When a surface Pd atom (bonded to 9 Pd, and to N of the adsorbate; 0.2 Å above the adsorbate-free surface's top heavy atom; one of 2 alike) beside intact adsorbed Hf(NMe2)4 on bare Pd(111) (coverage 0.95 per nm²) is calculated with PBEsol ΔSCF on r²SCAN+rVV10 geometries (remark: its lab check passed, but had no case like this), the Pd 3d5/2 core-level binding energy (CLBE, Fermi-level reference, aligned to one measured peak) is 335.68 eV and the Pd 3d5/2 chemical shift referenced to the substrate's own Pd 3d5/2 line is 0.59 eV.